Calculated properties

RPBE//rev-vdW-DF2 run on Mo(CH2CHCHCH2)2(CH2CHCCH2)* → Mo(CH2CHCHCH2)2* + CH2CHCCH2* on Mo(110) (remark: this method puts whole depositions too far uphill) finished: reaction energy for separately adsorbed reactants and products = -1.05 eV
r²SCAN+rVV10//rev-vdW-DF2 run on the reaction NBN* → BN* + N* on Ir(211) (remark: not checked against measurements) finished: reaction energy for separately adsorbed reactants and products = -1.12 eV